Simulation summary

| Crystal | Symmetry | System | lab value | Functional | Remark | Result |
|---|---|---|---|---|---|---|
| LiBeAs | P4/nmm | Se on the As site, 1 in 8 | - | HSEsol | doubtful | total spin moment per cell 0.500 μ_B; maximum atom-resolved spin moment 0.023 μ_B |
| NbN | - | (10-10)-oriented film, about 10 Å thick, with In for the outermost Nb | - | DFT-PBEsol | - | electronic DOS in a window of about ±0.2 eV centered on the Fermi energy 0.328 states/eV per atom |
| ordered Mg0.25Zn0.75O | I-42m | neutral Mg on the Zn site (site 1 of 2), 32-atom cell, from the pure elements | - | PBEsol+D3 | doubtful: it includes the strain energy of another functional's geometry | formation energy -2.4 eV |
| C54 TiGe2(100) slab | - | 8.7 Å film | - | DFT-PBEsol | - | workfunction 4.0 eV |
| ordered GeS0.5Se0.5 | P21/m | 2D sheet, 4 layers | - | DFT (LDA) | - | electron affinity 3.9 eV |
| IrCoSi4 | R-3m | Fe on the Ir site, 1 in 4 | - | DFT-PBE | - | electronic DOS in a window of about ±0.4 eV centered on the Fermi energy 0.380 states/eV per atom |
| TaVC(11-20) slab | P3m1 | 7.5 Å film | - | WC | doubtful: it includes the strain energy of another functional's geometry | surface energy γ 3.8 J m-2 |
| ScInO3 | R3c | - | - | DFT (LDA) | - | m_e* 0.40 mₑ |
| ordered MoS1.5Se0.5 | P-3m1 | - | - | PBE+D3(BJ) | - | length of lattice vector a 3.179 Å; unit-cell edge length c 24.49 Å |
| PbCdSeTe(11-20) slab | R3m | 4.3 Å film | - | r2SCAN+rVV10 | - | electron affinity 3.4 eV |
| TiVSi4 | P2/c | (010) surface, 16.9 Å film | - | PET-OMat-S (machine-learned potential) | - | surface energy γ 1.7 J m-2 |
| W2MoSi6 | - | (100)-oriented film, about 12 Å thick ({112} on the underlying tetragonal axes), with Ge for the outermost Si | - | RPBE | - | workfunction 4.5 eV |
| AuBr | P42/ncm | sheet, 4 layers | - | MS2 | - | directionally averaged hole effective mass (harmonic mean) 0.391 mₑ |
| antifluorite Na2O | - | neutral vacancy on the Na sublattice, 48-atom cell, O-rich | - | DFT-r2SCAN | - | formation energy 0.7 eV |
| ZrB2 | - | (11-20)-oriented film, about 9 Å thick, with Ti for the outermost Zr | - | DFT-PBE | - | calculated VBM–CBM gap 0.0 eV |
| CdI2-type MgBr2 | - | 2D sheet, 2 layers | bulk MgBr2 (P-3m1): band gap = 8.2 eV | HSE06@PBE | - | calculated direct band gap 5.866 eV |
| Nb2O5(010) slab | Pmmn | 19.3 Å film | bulk Nb2O5 (orthorhombic, Pbam): band gap = 3.5 eV | HSE06@PBE | - | calculated direct band gap 3.890 eV |
| ordered Ta0.25Nb0.75Ru(010) slab | Cmmm | 5.9 Å film | - | DFT-PBEsol | - | average nearest-neighbor distance ⟨d_NN⟩ 2.593 Å; slab thickness between the outermost nuclei 5.103 Å; minimum distance between any two atoms 2.552 Å |
| In2Ga3AlSbAs5 | Cm | Cd on the In site (next to 2 As and 2 Sb), 1 in 6 | - | MACE-MPA-0+D3(BJ) (machine-learned potential) | - | substitution energy 0.2 eV |
| CsYHgS3 | Cmcm | - | - | MS2 | doubtful: it includes the strain energy of another functional's geometry | heat of formation -1.5 eV/atom |
| TiTaCN | R3m | neutral interstitial C, 28-atom cell | - | AM05 | - | electronic DOS in a window of about ±0.4 eV centered on the Fermi energy 0.339 states/eV per atom |
| BeCo | Pm-3m | (110) surface, 7.3 Å film | - | MACE-MPA-0 (machine-learned potential) | - | surface energy γ 2.7 J m-2 |
| orpiment (As2S3) | P21/c | sheet, 2 layers | - | DFT (LDA) | - | electron affinity 4.1 eV |
| LaAu(010) slab | Cmcm | 11.4 Å film | - | revPBE | - | surface energy γ 0.9 J m-2 |